First-principles data

Zn2PCl in P-4m2 was studied in r2SCAN+rVV10, where its V/N equals 21 A^3/atom.

Mg2VN3 in Cmc21 was studied in r²SCAN, where its maximum sound velocity over all directions equals 8.79 km s⁻¹.

Within optB88-vdW, KRhGe in P4/nmm is found to have a V/N of 24 A^3/atom.

LiTaS3 in R3c was studied in r²SCAN, where its ρ equals 4.92 g cm⁻³, its decomposition energy ΔEd (compound minus competing phases) equals 95 meV/atom and its cohesion energy equals 4.82 eV atom⁻¹.

Within r²SCAN, Sc4Re5Al3 in P-6m2 is found to have a ρ of 9.46 g cm⁻³, a decomposition energy ΔEd (compound minus competing phases) of 15 meV/atom, a cohesion energy of 5.83 eV atom⁻¹ and a density of states at the Fermi energy of 0.49 per eV per atom.

Na3SbSe3 in P213 was studied in HSE06, where its computed lowest direct bandgap equals 2.79 eV.

MgSi2O5 in P2/c was studied in r²SCAN, where its V/N equals 14 A^3/atom.

Within r²SCAN, KTh2V3O12 in I41/a is found to have a V/N of 13 A^3/atom.

RbY2CuS4 in Cmcm was studied in HSE06, where its computed E_gap equals 2.0 eV.

Within optB88-vdW, RbLiSn2P2 in P-3m1 is found to have a formation energy of -0.4 eV atom⁻¹.

Within a learned potential, quasi-harmonic to first order, on a structure that the potential relaxed and DFT didn't, TmHg2Zn in Fm-3m is found to have a mean linear thermal expansivity at 300 K calculated with a machine-learned force field (MLFF) of 22.7 ppm/K, a mean Grüneisen constant at 300 K using a machine-learned force field of 2.72, an αV KT (300 K, ML potential) of 5.42 MPa/K, an axial thermal expansivity along a at T = 300 K using a machine-learned force field of 22.7 ppm/K, a coefficient of thermal expansion in the b direction at 300 K calculated with a machine learning interatomic potential of 22.7 ppm/K and an αc (300 K, MLIP) of 22.7 ppm/K.

Within r²SCAN, CaAl2Se4 in Fddd is found to have a ρ of 3.83 g cm⁻³, a decomposition energy ΔEd (compound minus competing phases) of -25 meV/atom and a cohesion energy of 4.18 eV atom⁻¹.

Within r²SCAN, NaCoAs in P4/nmm is found to have a V/N of 17 A^3/atom.

GdY(PO4)2 in I-4m2 was studied in r²SCAN, where its formation energy equals -3.3 eV atom⁻¹.

NaInPb6 in Fm-3m was studied in PBEsol, where its Allen–Dynes logarithmic average frequency equals 5.7 meV, its London magnetic penetration depth of the defect-free crystal equals 46 nm, its ξ0 (clean limit) equals 222 nm, its superconducting gap anisotropy on the Fermi surface equals 33 % and its electron–phonon coupling constant times mean square phonon energy equals 38 meV².

Os2Rh in Cmcm was studied in r²SCAN, where its magnetization M equals 0.0 μB/atom.

Li2RaBi2 in P4/nmm was studied in r2SCAN+rVV10, where its ρ equals 7.54 g cm⁻³, its decomposition energy ΔEd (compound minus competing phases) equals -33 meV/atom, its cohesion energy equals 2.79 eV atom⁻¹ and its density of states at the Fermi energy equals 0.42 per eV per atom.

Ti2Mo3Si3 in P1 was studied in r2SCAN+rVV10, where its formation energy equals -0.6 eV atom⁻¹.

Within r2SCAN+rVV10, antimonyl iodide (SbOI) in Pnma is found to have a V/N of 27 A^3/atom.

Sr2Sb2O2S3 in C2/m was studied in an independent-particle absorption spectrum (r2SCAN+rVV10, shifted to HSE06's gap), where its optical anisotropy Δn (589 nm) equals 1.755, its refractive index at 589 nm equals 3.43 and its computed absorption onset relative to the band gap equals 0.15 eV.

BaHgSbH in P3m1 (element: Ba) was studied in r2SCAN, harmonic, where its r2SCAN frequency of the lowest optical mode at Γ (negative values denote imaginary frequencies) equals 74 cm^-1, its maximum Γ-point phonon frequency ω_max (r²SCAN, no non-analytic term correction) equals 1019 cm^-1, its lowest wavenumber of the cell-doubling phonons calculated with r2SCAN (negative if imaginary) equals 28 cm^-1, its r²SCAN minimum phonon frequency (negative if imaginary, otherwise set to 0) equals 0 cm^-1, its maximum phonon energy ħω_max (r²SCAN) equals 1133 cm^-1 and its average phonon frequency ⟨ω⟩ calculated with r2SCAN equals 257 cm^-1.

Within r2SCAN+rVV10, beta-V2O5 in P21/m is found to have a lowest optical phonon frequency of 100 cm^-1 and a highest phonon frequency at Γ with the non-analytical term correction of 1123 cm^-1.

Within PBEsol, fully quasi-harmonic, Sr2TiNbO6 in I4/m is found to have a direction-averaged CLTE (PBEsol, full QHA, T = 300 K) of 10.4 ppm/K.

Lu5Si3 in P63/mcm was studied in r²SCAN, where its Fermi velocity (RMS average) equals 2.82 10⁵ m/s.

Within PBEsol, Y2CdH2 in I4/mmm is found to have a magnetization M of 0.0 μB/atom.

BaMnS3 in P63/mmc was studied in r²SCAN, where its formation energy equals -1.5 eV atom⁻¹.

CaLa2Si2Te2 in P-3m1 was studied in r²SCAN, where its phonon-limited resistivity along the most conductive direction at 300 K equals 36.38 uOhm cm, its ρ_max/ρ_min over crystal directions equals 31.18, its ρph(77 K) from Ziman's formula with r2SCAN equals 6.56 uOhm cm, its temperature coefficient of the phonon-limited resistivity at 300 K in r2SCAN equals 0.384 % per K, its Drude relaxation time at 300 K (r2SCAN) equals 8.0 fs and its r2SCAN plasma frequency equals 3.37 eV.

LuZnCCl in P-3m1 was studied in r2SCAN+D4, where its computed Kane energy at the minimum direct band gap equals 0.83 eV and its computed absorption onset relative to the band gap equals 0.42 eV.

Within linear response in PBEsol, TaNb2GaB4 in P-6m2 is found to have an EPC constant λ of 0.39.

LuRhC2 in Amm2 was studied in r2SCAN, quasi-harmonic to first order, where its average linear CTE at 300 K (r2SCAN) equals 9.1 ppm/K, its mean linear CTE (300–1000 K, r2SCAN) equals 10.1 ppm/K, its mode-averaged Grüneisen parameter at 300 K calculated with the r²SCAN functional equals 1.60 and its thermal pressure coefficient αK_T at 300 K calculated with r²SCAN equals 4.05 MPa/K.

Within r2SCAN+D3, CsNH2 in P21/m is found to have a magnetization M of 0.0 μB/atom.

sodium antimony disulfide (NaSbS2) in R-3m was studied in r²SCAN, where its magnetization M equals 0.0 μB/atom.